DFT results

crystal; symmetry; case; theory; result
WAl; P63/mmc, hexagonal; -; DFT (PBEsol); "basal-plane resistivity scaling figure of merit (ρ0λ) 7.393 10⁻¹⁶ Ω m²; c-axis resistivity scaling figure of merit (ρ0λ) 7.292 10⁻¹⁶ Ω m²"
gold; Fm-3m, cubic; +0.75% uniaxial deformation along [111]; optB86b-vdW; "basal-plane resistivity scaling figure of merit (ρ0λ) 8.471 10⁻¹⁶ Ω m²; c-axis resistivity scaling figure of merit (ρ0λ) 8.537 10⁻¹⁶ Ω m²"
ScAg5; P-62m, hexagonal; -; DFT (PBEsol); "basal-plane resistivity scaling figure of merit (ρ0λ) 14.44 10⁻¹⁶ Ω m²; c-axis resistivity scaling figure of merit (ρ0λ) 10.20 10⁻¹⁶ Ω m²; Poisson's ratio from the Hill-averaged bulk and shear moduli 0.355; polycrystalline P-wave velocity 4.101 km s⁻¹; S-wave velocity of the polycrystalline material 1.947 km s⁻¹; Debye temperature from elastic constants 252.3 K"
PdIn; R-3m; -; r2SCAN+SOC; "basal-plane resistivity scaling figure of merit (ρ0λ) 11.95 10⁻¹⁶ Ω m²; c-axis resistivity scaling figure of merit (ρ0λ) 7.801 10⁻¹⁶ Ω m²; total-energy difference E − E_P213 145.8 meV atom⁻¹"
LaYZn2In2; P-3m1, trigonal; -; r2SCAN meta-GGA; "basal-plane resistivity scaling figure of merit (ρ0λ) 17.77 10⁻¹⁶ Ω m²; c-axis resistivity scaling figure of merit (ρ0λ) 36.37 10⁻¹⁶ Ω m²; Poisson's ratio from the Hill-averaged bulk and shear moduli 0.219; polycrystalline P-wave velocity 4.311 km s⁻¹; S-wave velocity of the polycrystalline material 2.586 km s⁻¹; Debye temperature from elastic constants 294.0 K"
body-centered cubic molybdenum; -; -3% uniaxial deformation along [001]; r2SCAN meta-GGA; "basal-plane resistivity scaling figure of merit (ρ0λ) 6.186 10⁻¹⁶ Ω m²; c-axis resistivity scaling figure of merit (ρ0λ) 5.980 10⁻¹⁶ Ω m²; elastic strain energy 19.21 meV atom⁻¹; longitudinal stress in uniaxial tension (+) or compression (−) -13.12 GPa"
TiIr2Au; P4/mmm; on the lattice of TiIr2Cu; DFT (PBEsol); "basal-plane resistivity scaling figure of merit (ρ0λ) 9.404 10⁻¹⁶ Ω m²; c-axis resistivity scaling figure of merit (ρ0λ) 11.96 10⁻¹⁶ Ω m²"
Ta2V3Ni; R-3m, rhombohedral; -; DFT (PBEsol); "basal-plane resistivity scaling figure of merit (ρ0λ) 9.994 10⁻¹⁶ Ω m²; c-axis resistivity scaling figure of merit (ρ0λ) 10.58 10⁻¹⁶ Ω m²; Poisson's ratio from the Hill-averaged bulk and shear moduli 0.318; polycrystalline P-wave velocity 5.498 km s⁻¹; S-wave velocity of the polycrystalline material 2.842 km s⁻¹; Debye temperature from elastic constants 392.2 K"